DFT results

When Cu diffusion along the Σ5 (310)[001] symmetric tilt grain boundary in fcc Rh is calculated with RPBE (remark: the same calculation in r2SCAN missed its lab check), the E_m(Cu_Rh–V_Rh) along [001] is 0.79 eV and the E_m(Cu_Rh–V_Rh) along [1-30] is 0.84 eV.